According to r²SCAN, LaPdZnGe2 in I-4m2 (+1% biaxial strain in the (110) plane) has a lowest Γ-point phonon frequency excluding acoustic modes (imaginary reported as negative) of 30.64 cm⁻¹.

At the GGA-PBEsol level, ScBiO<sub>3</sub> in Cc (under biaxial strain of +3% in the (001) plane, other dimensions fixed) shows a lowest Γ-point phonon frequency excluding acoustic modes (imaginary reported as negative) of 38.13 cm⁻¹.

At the r²SCAN level, C49 ZrSi<sub>2</sub> (under biaxial strain of -3% in the (001) plane, other dimensions fixed) shows a lowest Γ-point phonon frequency excluding acoustic modes (imaginary reported as negative) of 171.2 cm⁻¹.

According to r²SCAN, KFeO<sub>6</sub>Cl in P312 has a lowest Γ-point phonon frequency excluding acoustic modes (imaginary reported as negative) of 106.0 cm⁻¹.

At the r²SCAN level, CaCu<sub>2</sub>P<sub>2</sub> in I4/mmm shows a lowest Γ-point phonon frequency excluding acoustic modes (imaginary reported as negative) of -65.34 cm⁻¹.

At the r²SCAN level, Mg<sub>4</sub>S<sub>3</sub>Te in R3m shows a lowest Γ-point phonon frequency excluding acoustic modes (imaginary reported as negative) of 41.16 cm⁻¹.

At the HSE level, TaAu4 in I4/m shows a lowest Γ-point phonon frequency excluding acoustic modes (imaginary reported as negative) of 79.92 cm⁻¹.

At the PET-OMat-S (machine-learned potential) level, BaIr in R-3m shows a lowest Γ-point phonon frequency excluding acoustic modes (imaginary reported as negative) of 59.16 cm⁻¹.

At the PET-OMat-S (machine-learned potential) level, Ca<sub>3</sub>Mn<sub>2</sub>O<sub>5</sub> in Immm shows a lowest Γ-point phonon frequency excluding acoustic modes (imaginary reported as negative) of 85.08 cm⁻¹.

According to PET-OMat-S (machine-learned potential), Fe5Sn in Cmmm has a lowest Γ-point phonon frequency excluding acoustic modes (imaginary reported as negative) of 93.63 cm⁻¹.

At the GGA-PBEsol level, TiSn<sub>3</sub>S<sub>7</sub>Se in R3m shows a lowest Γ-point phonon frequency excluding acoustic modes (imaginary reported as negative) of -41.15 cm⁻¹.

At the r²SCAN level, W<sub>2</sub>TiSiC<sub>4</sub> in P3m1 (under biaxial strain of +2% in the (0001) plane, other dimensions fixed) shows a lowest Γ-point phonon frequency excluding acoustic modes (imaginary reported as negative) of 70.60 cm⁻¹.

According to GGA-PBEsol, TiRuNi2 in P4/mmm has a lowest Γ-point phonon frequency excluding acoustic modes (imaginary reported as negative) of 186.9 cm⁻¹, a 300 K lattice-scattering resistivity in the basal plane of 28.54 uOhm cm, a 300 K lattice-scattering resistivity along c of 17.74 uOhm cm, a total EPC strength λ of 0.400 and an electron mean free path λ (300 K) of 3.882 nm.

According to EAM (force field), L10 AuCu in P4/mmm (-0.8% [001] uniaxial strain) has a lowest Γ-point phonon frequency excluding acoustic modes (imaginary reported as negative) of 141.3 cm⁻¹.

According to r²SCAN, Sc<sub>3</sub>Ag<sub>2</sub>Zn in P4/mmm (cell parameters taken from Sc<sub>3</sub>Ni<sub>2</sub>Zn) has a lowest Γ-point phonon frequency excluding acoustic modes (imaginary reported as negative) of 100.9 cm⁻¹.

According to MACE-MPA-0 (machine-learned potential), MoPt<sub>2</sub>Au<sub>2</sub> in P-3m1 (+1% [1-100] uniaxial strain) has a lowest Γ-point phonon frequency excluding acoustic modes (imaginary reported as negative) of 23.86 cm⁻¹.

At the r²SCAN level, Cd<sub>5</sub>HgSe<sub>4</sub>Te<sub>2</sub> in P3m1 (+3% [11-20] uniaxial strain) shows a lowest Γ-point phonon frequency excluding acoustic modes (imaginary reported as negative) of 16.43 cm⁻¹.

At the GGA-PBEsol level, Ti2MoAlN2 in Imm2 (at 4 GPa) shows a lowest Γ-point phonon frequency excluding acoustic modes (imaginary reported as negative) of 151.5 cm⁻¹.

At the r²SCAN level, LiCuGa<sub>2</sub>Se<sub>4</sub> in I-4 (+0.75% [110] uniaxial strain) shows a lowest Γ-point phonon frequency excluding acoustic modes (imaginary reported as negative) of 68.32 cm⁻¹, a relative permittivity ε<sub>r</sub> (electronic contribution, averaged over directions) of 7.106 and a long-wavelength index of refraction (isotropic average) of 2.666.

According to SevenNet-l3i5 (machine-learned potential), wurtzite CdTe in P63mc (+2% biaxial strain in the (11-20) plane) has a lowest Γ-point phonon frequency excluding acoustic modes (imaginary reported as negative) of 28.02 cm⁻¹.

At the r²SCAN level, Cs<sub>3</sub>TaS<sub>2</sub>Se<sub>2</sub> in Fmm2 (under biaxial strain of -1% in the (001) plane) shows a lowest Γ-point phonon frequency excluding acoustic modes (imaginary reported as negative) of 34.14 cm⁻¹.

According to Stillinger-Weber (force field), CdHgZnS3 in Imm2 has a lowest Γ-point phonon frequency excluding acoustic modes (imaginary reported as negative) of 66.50 cm⁻¹.

At the SevenNet-0 (machine-learned potential) level, KNaCa2F2Br4 in Amm2 shows a lowest Γ-point phonon frequency excluding acoustic modes (imaginary reported as negative) of 35.85 cm⁻¹.

At the r²SCAN level, LaNiBi<sub>2</sub> in P4/nmm (cell parameters taken from LaPdBi<sub>2</sub>) shows a lowest Γ-point phonon frequency excluding acoustic modes (imaginary reported as negative) of -42.79 cm⁻¹.

At the PET-OMat-S+D3(BJ) (machine-learned potential) level, In<sub>3</sub>GaSe<sub>2</sub>S<sub>2</sub> in R3m (under biaxial strain of +1% in the (0001) plane) shows a lowest Γ-point phonon frequency excluding acoustic modes (imaginary reported as negative) of 23.20 cm⁻¹.

At the GGA-PBEsol level, Cd<sub>4</sub>ZnS<sub>3</sub>Te<sub>2</sub> in R3m shows a lowest Γ-point phonon frequency excluding acoustic modes (imaginary reported as negative) of 20.39 cm⁻¹.

According to r²SCAN, CoPd3 in P4/mmm (+2% biaxial strain in the (001) plane) has a lowest Γ-point phonon frequency excluding acoustic modes (imaginary reported as negative) of 102.3 cm⁻¹.

According to PET-OMat-S (machine-learned potential), ZrCoSi2 in R-3m has a lowest Γ-point phonon frequency excluding acoustic modes (imaginary reported as negative) of 178.7 cm⁻¹.

According to LDA, CsZnAs in P-6m2 has a lowest Γ-point phonon frequency excluding acoustic modes (imaginary reported as negative) of 69.51 cm⁻¹.

At the GGA-PBEsol level, LiHg2BSe4 in I-4 (+1.5% biaxial strain in the (001) plane) shows a lowest Γ-point phonon frequency excluding acoustic modes (imaginary reported as negative) of 28.05 cm⁻¹.

At the r²SCAN level, Pb4SSe2Te in P4/mmm (-0.5% biaxial strain in the (001) plane) shows a lowest Γ-point phonon frequency excluding acoustic modes (imaginary reported as negative) of -64.23 cm⁻¹.

At the LDA level, Cs<sub>2</sub>TlCl<sub>3</sub> in Immm shows a lowest Γ-point phonon frequency excluding acoustic modes (imaginary reported as negative) of -43.57 cm⁻¹.